formula  theory  d_TS(C-H), breaking bond [Å]  rigid-slab imaginary frequency at the first-order saddle point, given as a positive number [cm⁻¹]  q_ads(TS), net Bader charge [e]  zero-point energy contribution to the forward activation barrier [eV]
cyclo[C(CH(CH3)2)CH2CH2CH(CH3)CHCH](ads) → cyclo[C(CH(CH3)2)CH2CH2C(CH3)CHCH](ads) + H(ads) on Ru(0001)  rev-vdW-DF2  1.45  723  -0.28  -0.11